At the SG4 level, the (110) surface of CaNiGa2 (Cmcm) (7.4 Å film) shows a work function of 3.88 eV.

At the r2SCAN meta-GGA level, ZrTa2C (100) (Cmmm, no. 65) (7.2 Å slab) shows a work function of 4.42 eV.

According to r2SCAN+D3(BJ)-ATM+SOC, the (110) surface of YRhPdIn (F-43m) (9.4 Å film) has a work function of 3.64 eV.

At the GGA-PBEsol level, BaSr4Ca8 (100) (C2/m, no. 12) (12.6 Å slab) shows a work function of 2.70 eV.

According to vdW-DF, TaFeRhZn (110) (F-43m, no. 216) (4.2 Å slab) has a work function of 4.32 eV.

At the vdW-DF-cx level, the (100) surface of Pd2AsTe (P21/c) (8.1 Å film) shows a work function of 4.76 eV.

According to HSE12s, a (0001) film of Sc3Zr (about 8 Å thick, with Lu for the outermost Sc) has a work function of 3.94 eV.

At the HISS level, Zr3PdZn2 (101) (P4/mmm, no. 123) (12.5 Å slab) shows a work function of 3.91 eV.

According to r2SCAN meta-GGA, the (100) surface of UCoAs2 (P4/nmm) (7.8 Å film) has a work function of 4.26 eV.

At the GGA-PBEsol level, LaSc2Ga2 (100) (I4/mmm, no. 139) (4.4 Å slab) shows a work function of 2.98 eV.

According to vdW-DF-C09, YNbSi (100) (I4/mmm, no. 139) (7.9 Å slab) has a work function of 3.07 eV.

According to rev-vdW-DF2, a slab model of the (11-20) surface of Mg3Pd (thickness ≈ 12 Å, Au substituted for the outermost Mg) has a work function of 4.90 eV.

According to DFT-LDA, the (11-20) surface of NaCrSe2 (R3m) (3.7 Å film) has a work function of 4.17 eV.

At the GGA-PBEsol level, LaYAgZn (110) (F-43m, no. 216) (7.7 Å slab) shows a work function of 3.18 eV.

According to GGA-PBEsol, the (010) surface of RuCo4Ni (Amm2) (6.3 Å film) has a work function of 4.60 eV.

At the HSE06 hybrid DFT level, a (100) film of TaCoNi2 (about 7 Å thick, with Ru for the outermost Co) shows a work function of 4.53 eV.

According to GGA-PBEsol, Fe2CoPt (100) (I-4m2, no. 119) (3.6 Å slab) has a work function of 4.56 eV.

At the GGA-PBEsol level, RhNiCuGa (110) (F-43m, no. 216) (10.2 Å slab) shows a work function of 4.95 eV.

According to DFT-LDA, Ta3Mo (100) (I4/mmm, no. 139) (11.5 Å slab) has a work function of 4.57 eV.

According to GGA-PBEsol, a (11-20) film of Y4C2Te (about 7 Å thick (on the ordered crystal's own axes), with Se for the outermost Te) has a work function of 2.79 eV.

According to GGA-PBEsol, the (11-20) surface of YMn2Si (R3m) (9.6 Å film) (remark: doubtful) has a work function of 4.03 eV.

According to HSE06 hybrid DFT, ScNi2Cu4 (101) (I4/mmm, no. 139) (3.7 Å slab) has a work function of 4.63 eV.

At the r2SCAN meta-GGA level, BaPtNiAl5 (100) (Imm2, no. 44) (10.3 Å slab) shows a work function of 3.79 eV.

At the DFT-LDA level, CoCuAl (100) (P21/m, no. 11) (11.5 Å slab) shows a work function of 4.37 eV.

At the HISS level, a slab model of the (111) surface of Mg3Ga (thickness ≈ 12 Å, Al substituted for the outermost Ga) shows a work function of 3.78 eV.

At the r2SCAN+SOC level, SrAu2Sn2 (010) (P21/m, no. 11) (9.2 Å slab) (remark: doubtful: the cells may differ in a second way, such as a distortion that only some of them made, so their differences needn't come from the stated change) shows a work function of 3.94 eV.

According to GGA-PBEsol, the (100) surface of Pd5Zn2Al (I4/mmm) (10.0 Å film) has a work function of 4.62 eV.

According to r2SCAN meta-GGA, the (110) surface of Co2AlSi (Fm-3m) (5.9 Å film) (remark: doubtful) has a work function of 4.79 eV.

At the GGA-PBEsol level, HfSnSe2Te2 (100) (C2/m, no. 12) (12.4 Å slab) shows a work function of 5.44 eV.

At the GGA-PBEsol level, the (100) surface of Th2Pd2In (P4/mbm) (11.7 Å film) shows a work function of 3.20 eV.

According to r2SCAN meta-GGA, the (11-20) surface of Pt2Ag (P-3m1) (12.4 Å film) has a work function of 4.86 eV.

At the GGA-PBEsol level, Sc2Hf3N4 (10-11) (P-3m1, no. 164) (8.1 Å slab) shows a work function of 3.46 eV.